amorphous Al₂O₃ film on a β-Ga₂O₃(2̄01) substrate, Ga atom (bonded to 4 O at 1.81 to 1.95 Å; 2.4 Å from the defect's centre; 4.0 Å into the β-Ga2O3 from the interface) at interstitial H (charge +1; 4.0 Å into the β-Ga2O3 from the interface) in a stack by hybrid DFT (HSE06) (remark: one small model of the interface; the glass has partly ordered) => gallium partial atomic charge (IAO scheme, ground state) 1.16 e
bare Mo(110), band of the umbrella of CH3 bonded to In (one mode per cell) at the reacting site after the step InMe3 → InMe2* + Me*, 1.1 nm² cell by DFT-PBEsol (remark: not checked against measurements; the product may have lower forms) => per-cell infrared absorption intensity for light polarized normal to the surface 0.1 km/mol
BH₃ adsorbed on clean cubic TaN(100) (distorted), molecular adsorption, coverage 0.65 nm⁻² by RPBE (remark: the thin slab distorts; the surface is metastable, as it has a lower form) => shortest bond length between an B atom of the adsorbate and an N atom of the surface 1.52 Å
intermediate 2 for H₂O₂ oxidation of the Al-As bond of Al(OH)₂(H₂O)-AsH₂ (AlAs cluster model) in aqueous solution, 3 further explicit waters, etchant at 1 mol/L, multistep oxidation; at this point: with the bond whole and a new group other than water on the metal by B3LYP-D4/C-PCM => Al-As bond distance (bond to the leaving group) 2.447 Å
clean (110) surface of GaAs strained in-plane by −3.0%, neutral C atom on As's site, slab model with a 1.27 nm² lateral cell by r²SCAN+rVV10 (remark: this method missed its lab check) => E_seg(6→surface), negative = favourable 0.51 eV, segregation energy from the sixth atomic layer to the second atomic layer, negative if favourable -0.08 eV, 6th-to-3rd-layer segregation energy, negative when segregation is favoured 0.17 eV, E_seg, 6th → 4th layer (negative if favorable) -0.03 eV
adsorbate-free (111) surface of CoSi₂ with Si/Co/Si as its top three atomic layers, Mo atom (bonded to O and 4 Cl, and to Si and Co of the surface) of intact adsorbed MoOCl4, 0.91 nm⁻² coverage by RPBE ΔSCF on r²SCAN+rVV10 geometries (remark: its lab check passed, but had no case like this; partly dissociated, with a bond stretched by over 18%; its calibration, in a metal, may not carry over; at best metastable, as a reacted form is lower; about the mean of a spin-split line; less sure for a transition metal in a compound) => Mo 3d5/2 core-level binding energy (CLBE, Fermi-level reference, aligned to one measured peak) 228.39 eV
In-Ga-O in the amorphous phase (In:Ga at. ratio 1:5), Ga atom (bonded to 5 O; to 4 O without the defect; 3.76 Å from the defect) at an O vacancy (charge +2; the missing O was bonded to 1 In and 2 Ga; nearest metals Ga at 2.5 Å, In at 2.7 Å, In at 3.4 Å, Ga at 3.6 Å and Ga at 3.7 Å) by LAK on r²SCAN geometries (remark: such values missed their lab check; a learned potential made the glass; includes a lasting rearrangement of the glass) => nuclear quadrupole coupling constant C_Q of ⁷¹Ga 17.5 MHz
gas-phase conversion of MoCl₅ to MoBrCl₄ via protonolysis by HBr with release of HCl by PBE0-D3(BJ)//ωB97X-D3(BJ) (remark: the same calculation in ωB97M-V missed its lab check on transition metals' reaction enthalpies) => enthalpy of reaction at 298 K -8.7 kJ mol⁻¹